First-principles data

Crystal	Space group	Case	experiment	Method	Computed energy band gap [eV]
Cu3Ni	Pmm2	-	Cu0.75Ni0.25 (alloy, Fm-3m): band gap 0 eV (metallic, no gap)	HSEsol	0.00
hexagonal Zn₂BeSeTe₂	P6₃mc, no. 186	at the lattice parameters of BeZn₂STe₂	-	HSE06 hybrid DFT	1.90
GeAs2Te4	R-3m	-3.6% uniaxial strain along [1-100], other dimensions held	-	HSE06 hybrid DFT	0.32
orthorhombic HgAu₂SiS₂Se₂	Fmm2, no. 42	-	-	DFT-LDA	0.00
tetragonal SrLiAs	P4/nmm, no. 129	-	-	PBE0	2.11
monoclinic Zn₅MgS₄Te₂	Cm, no. 8	at the lattice parameters of CdZn₅S₄Te₂	-	HSE06 hybrid DFT	1.94
trigonal RuLiF₆	P312, no. 149	+1% (11-20) biaxial strain	-	QSGW	6.74
tetragonal InAgTi₂	P4/mmm, no. 123	-	-	HSE06 hybrid DFT	0.00
rhombohedral YSbO₃	R3m, no. 160	-	-	M06-HF	10.73
Mg3Hf2TiIr3Al3	Imm2	+1.5% biaxial strain in the (001) plane, other dimensions held	-	DD-PBE0	1.20
monoclinic WCuS₄	P2/c, no. 13	-	-	PBEsol+DMFT	0.00
orthorhombic CuMo	Amm2, no. 38	at the lattice parameters of MoAg	-	vdW-DF-cx	0.00